Calculated properties

formula & symmetry & case & experiment & theory & remark & result \\
\hline
orthorhombic Co2MnLu2 & Immm, #71 & - & - & GGA-PBEsol & - & formation energy -0.19 eV/atom \\
YMo2Si2C & P4/mmm & - & - & r2SCAN meta-GGA & - & formation energy -0.50 eV/atom \\
cubic Al4NbY & F-43m, #216 & - & - & MACE-MPA-0 (machine-learned potential) & - & K_0 125 GPa \\
monoclinic ordered Ca2AuAs0.5P0.5 & P2/m, #10 & - & - & r2SCAN+D3(BJ)-ATM & - & formation energy -1.05 eV/atom \\
orthorhombic Mg4PbSe5 & Imm2, #44 & - & - & PBEsol+D3(BJ) & - & m_e* 0.68 m_0 \\
orthorhombic GeTe2 (germanium ditelluride) & Fdd2, #43 & under biaxial strain of -3% in the (001) plane & GeTe2 (phase not stated): optical gap = 0.82 eV (film, annealed at 100 °C, partly crystallised, Tauc plot) & DD-r2SCANH & - & calculated band gap 1.34 eV \\
tetragonal ZnCaSSe & P-4m2, #115 & - & - & r2SCAN+D4 & - & average ε_∞ 4.740; static refractive index n(0) averaged over directions 2.177; birefringence n_∥ − n_⊥ relative to the optic axis -0.030 \\
Ta2W5 & R-3m & - & - & EAM (force field) & - & K_0 273 GPa \\
orthorhombic Cu2LiTlBr4 & I222, #23 & - & - & HSEsol & - & volume per atom 27.1 A^3/atom \\
monoclinic ordered GaP0.625Sb0.375 & Pm, #6 & - & - & PET-OMAD-S (machine-learned potential) & without LO-TO splitting & highest-frequency Γ mode without LO–TO splitting 356 cm^-1 \\
tetragonal Al2AgRu3Ti2 & I-4m2, #119 & - & - & HSE06 hybrid DFT & - & calculated band gap 0.00 eV \\
tetragonal CuAg9 & P4/mmm, #123 & - & - & GGA-PBEsol & - & K_0 123 GPa \\